DFT results

## reaction Al(acac)Cl* → AlCl* + acac* on Al-terminated θ-CuAl2(001), acac: acetylacetonate
harmonic transition-state theory on r2SCAN+rVV10//rev-vdW-DF2 results
remark: the same calculation in rev-vdW-DF2 missed its lab check on barriers; the surface itself rearranges; DFT didn't follow the whole path
log10(k_f/s⁻¹) at 200 °C: 3.9
log10(k_f/s⁻¹) at 300 °C: 5.4
log10(k_f/s⁻¹) at 400 °C: 6.5
common logarithm of the rate constant of the back reaction in s⁻¹ per site, at 300 °C and unit coverages: 11.3